Calculated properties

| Formula | Symmetry | Functional | m_e* (DOS) [mₑ] | 300 K effective density of conduction-band states N_C [cm⁻³] | ΔE to next CB [eV] | Hole effective mass [mₑ] | Hole DOS effective mass [mₑ] | Hole effective density of states (Nv) at 300 K [cm⁻³] |
|---|---|---|---|---|---|---|---|---|
| trigonal CaCd2O3 (calcium cadmium oxide) | P-3m1, No. 164 | r2SCAN | 0.26 | 3.2e+18 | 3.39 | 1.1 | 2.9 | 1.3e+20 |